DFT results

Crystal	Case	Functional	Remark	Result
bimolecular gas-phase exchange RuH2F3 + SiH4 → RuH3F2 + SiH3F	-	ωB97X-D3(BJ)	a species has a lower, rearranged form; a species is a high-lying doublet, not what would really form	Ru-F distance (reacting bond in the first reactant) 1.80 Å; Ru-F Mayer bond order (reacting bond in the first reactant) 0.85; Hirshfeld charge on the Ru in the first reactant 0.71 e
transition state for gas-phase ligand exchange between RuHF4 and SiH4 to give RuH2F3 and SiH3F	doublet-state reaction	ωB97X-D3(BJ)	spin-contaminated	Ru-F distance (breaking bond) 1.97 Å; Ru-F Mayer bond order (breaking bond) 0.52; Si-H distance (breaking bond) 1.62 Å; Si-H Mayer bond order (breaking bond) 0.49; Ru-H distance (forming bond) 1.79 Å; Ru-H Mayer bond order (forming bond) 0.46
transition state for gas-phase ligand exchange between RuOF4 and AlH(CH3)2 to give RuH(O)F3 and Al(CH3)2F	on the singlet surface	ωB97X-D3(BJ)	-	Ru-F distance (breaking bond) 1.89 Å; Ru-F Mayer bond order (breaking bond) 0.61; Al-H distance (breaking bond) 1.60 Å; Al-H Mayer bond order (breaking bond) 0.94; Ru-H distance (forming bond) 3.81 Å; Ru-H Mayer bond order (forming bond) 0.00